{"compound": "free-standing HfO2 slab (parent phase: polar orthorhombic Pca21, orientation: (001), cation layers: 6)", "system": "polarization along c, 1×2 surface cell, positive and negative polar surfaces bearing 2 OH⁻ and 2 H⁺ respectively, In-doped (2 on Hf sites, with 1 O vacancy, per 52 Å² cell), dopants in the surface cation layer on the negative side", "method": "PBEsol on r²SCAN+rVV10 geometries", "remark": "not checked against measurements", "solution energy (taking up bixbyite In2O3 and giving off monoclinic HfO2) [eV per In]": -0.249}